Computed values

Crystal	Space group	Functional	Ni(II) ³T2 crystal-field band energy [eV]	Ni²⁺ ³A_2 → ³T_1(F) transition energy [eV]	E(³T_1(P)) of Ni²⁺ [eV]
geikielite (MgTiO3)	R-3	NEVPT2	0.997	1.69	3.30
beta-MgMoO4	-	NEVPT2	0.964	1.64	3.27
Mg2ZnO3	No. 164	NEVPT2	1.137	1.91	3.46
olivine Mg2GeO4	-	NEVPT2	1.077	1.83	3.41